Simulation summary

crystal	space group	experiment	functional	result
monoclinic Ga$_2$La$_8$O$_{19}$Ti$_2$	#6	-	r²SCAN+SOC	spin splitting ΔE$_{VB}$ 27 meV; conduction band spin-splitting energy 0.00 meV
cubic HfRu$_2$Zr	#225	-	DFT (r2SCAN)	reflectivity at 450 nm 47 %; reflectivity at 550 nm 50 %; reflectivity at 633 nm 54 %; reflectivity at 650 nm 54 %
rhombohedral Bi$_3$Ni$_2$	#167	-	DFT (r2SCAN)	Ni 3d partial density of states at the Fermi level per eV per Ni atom 0.55; Bi 6s partial density of states at the Fermi level per eV per Bi atom 0.056; Bi 6p partial density of states at the Fermi level per eV per Bi atom 0.44
tetragonal Ba$_2$NNiPd	#123	-	DFT (r2SCAN)	bulk elastic modulus 65 GPa
monoclinic C$_2$NO$_3$Zr$_6$	#12	-	DFT (r2SCAN)	second-order elastic constant C$_{44}$ 132 GPa; second-order elastic constant C$_{55}$ 130 GPa; second-order elastic constant C$_{66}$ 117 GPa; second-order elastic constant C$_{15}$ -31.4 GPa; second-order elastic constant C$_{25}$ 30.4 GPa; second-order elastic constant C$_{35}$ 1.5 GPa
monoclinic aluminium oxide	#11	-	r²SCAN shifted to the HSE06 gap	absorption threshold for vertical transitions at α = 1 μm⁻¹ 6.14 eV; theoretical excess of the optical onset over the energy gap 0.48 eV; absorption threshold for vertical transitions at α = 10 μm⁻¹ 7.59 eV; optical absorption coefficient for vertical transitions at a wavelength of 589 nm 0.00 per μm; ideal solar cell efficiency η (thickness L = 0.5 μm, direct absorption) 0.0 %
Ni3Ir	Pnma	-	DFT (r2SCAN)	E$_f$ 0.00 eV atom⁻¹
La2Mg4IrCu	Amm2	-	DFT (r2SCAN)	⟨q$_{Bader}$⟩(La) 1.12 e; ⟨q$_{Bader}$⟩(Mg) 0.98 e; ⟨q$_{Bader}$⟩(Ir) -3.60 e; ⟨q$_{Bader}$⟩(Cu) -2.57 e
orthorhombic As$_4$GeMg$_3$Rb$_2$	#21	-	r²SCAN+rVV10	nearest-neighbour Ge–As distance 2.51 angstrom; nearest-neighbour Mg–As distance 2.63 angstrom; nearest-neighbour Rb–As distance 3.61 angstrom
Hf2Pd2GaSb	I-42d	-	DFT (r2SCAN)	electric field gradient (EFG) V$_{zz}$ at hafnium nuclei 6.95 ×10²¹ V/m²; η$_Q$(Hf) 0.93; magnitude of the Hf quadrupole coupling constant 566 MHz; highest Hf NQR frequency 110 MHz; electric field gradient (EFG) V$_{zz}$ at gallium nuclei -1.22 ×10²¹ V/m²; η$_Q$(Ga) 0.00
LaRhGa2	Cmcm	-	DFT (r2SCAN)	E$_f$ -0.81 eV atom⁻¹
monoclinic AgBiF$_6$Tl$_2$	#12	-	DFT (r2SCAN)	magnitude of the Bi quadrupole coupling constant 63.5 MHz; highest Bi NQR frequency 10.5 MHz
tetragonal HfPdZr$_2$	#123	-	DFT (r2SCAN)	magnitude of the Zr quadrupole coupling constant 2.95 MHz; highest Zr NQR frequency 0.886 MHz; electric field gradient (EFG) V$_{zz}$ at palladium nuclei -4.59 ×10²¹ V/m²; η$_Q$(Pd) 0.00; magnitude of the Pd quadrupole coupling constant 73.3 MHz; highest Pd NQR frequency 22.0 MHz
Co3IrGa4	I4/mmm	-	DFT (r2SCAN)	ħω_p 4.63 eV; rms electron group velocity at E$_F$ 6.13 ×10⁵ m/s; bulk resistivity × electron mean free path 15.3 ×10⁻¹⁶ Ω m²; plasma frequency along the direction where it is lowest 3.84 eV; ħω_p (max) 4.98 eV; ρ$_{0λ}$ along the best axis 13.0 ×10⁻¹⁶ Ω m²
delafossite CuEuO$_2$	-	-	r²SCAN+U	E$_f$ -2.24 eV atom⁻¹
Cs2S2O8	P21/c	density 3.47 g/cm³ (monoclinic)	DFT (r2SCAN)	shear modulus of elasticity 8.1 GPa; Young modulus 21.0 GPa; Poisson coefficient 0.30; D$_{calc}$ 3.45 g/cm³; bulk modulus B 16.0 GPa; elastic anisotropy index Aᵁ 1.3